Simulation summary

crystal, space group, method, result
RbY(SO4)2, P-3, r2SCAN, average Bader charge of Rb 0.92 e; average Bader charge of Y 2.38 e; average Bader charge of S 4.11 e; average Bader charge of O -1.44 e
YNi4P2, P42/mnm, r2SCAN, average Bader charge of Y 1.73 e; average Bader charge of Ni -0.01 e; average Bader charge of P -0.84 e
Sr2AlTiS5, Cmc21, r2SCAN, average Bader charge of Sr 1.55 e; average Bader charge of Al 2.35 e; average Bader charge of Ti 1.70 e; average Bader charge of S -1.43 e
Li4YPu3S8, R-3m, r2SCAN, average Bader charge of Li 0.91 e; average Bader charge of Y 2.02 e; average Bader charge of Pu 1.80 e; average Bader charge of S -1.38 e
Pd3CuAl4, P4/mmm, r2SCAN, average Bader charge of Pd -1.88 e; average Bader charge of Cu -1.26 e; average Bader charge of Al 1.72 e
Sr2AgGe2, C2/m, r2SCAN, average Bader charge of Sr 1.37 e; average Bader charge of Ag -0.59 e; average Bader charge of Ge -1.07 e
SrCa2Rh6P6, Immm, r2SCAN, average Bader charge of Sr 1.41 e; average Bader charge of Ca 1.43 e; average Bader charge of Rh -0.26 e; average Bader charge of P -0.45 e
CaFeP2O7, P21/c, r2SCAN+U, average Bader charge of Ca 1.70 e; average Bader charge of Fe 1.52 e; average Bader charge of P 3.88 e; average Bader charge of O -1.57 e
BaPdSeO6, P312, r2SCAN, average Bader charge of Ba 1.71 e; average Bader charge of Pd 1.51 e; average Bader charge of Se 2.86 e; average Bader charge of O -1.01 e
SrScAu2Ga2, P-3m1, r2SCAN, average Bader charge of Sr 1.44 e; average Bader charge of Sc 1.62 e; average Bader charge of Au -1.48 e; average Bader charge of Ga -0.05 e
Tl2SmP2S7, C2/c, r2SCAN+rVV10, average Bader charge of Tl 0.70 e; average Bader charge of Sm 1.97 e; average Bader charge of P 1.52 e; average Bader charge of S -0.91 e
Ca2RuPdSn4, Amm2, r2SCAN, average Bader charge of Ca 1.37 e; average Bader charge of Ru -1.04 e; average Bader charge of Pd -1.08 e; average Bader charge of Sn -0.16 e
K8Co3O8, C2/m, r2SCAN+U, average Bader charge of K 0.83 e; average Bader charge of Co 1.12 e; average Bader charge of O -1.25 e
ordered PdSn0.5Ge0.5, Pmc21, r2SCAN, average Bader charge of Pd -0.47 e; average Bader charge of Sn 0.66 e; average Bader charge of Ge 0.28 e
La2YRu, Cmcm, r2SCAN, average Bader charge of La 0.74 e; average Bader charge of Y 0.89 e; average Bader charge of Ru -2.37 e
PbScPuO6, P-31c, r2SCAN+U, average Bader charge of Pb 1.56 e; average Bader charge of Sc 2.09 e; average Bader charge of Pu 2.74 e; average Bader charge of O -1.06 e